Task: estimate the r2SCAN+rVV10 result for initially bare Cu(110), after adsorbing 5.6 N per nm² (0.72 nm² cell) (remark: a rebuilt layer, which a real surface needn't reach; from a provisional projection).
Answer: average back-bond ICOHP to Cu before surface modification (bonds that stay intact, surface Cu that receives 1 added N) -0.87 eV and final-state average ICOHP of the unbroken back bonds to Cu of surface Cu atoms having 1 added N neighbours -0.73 eV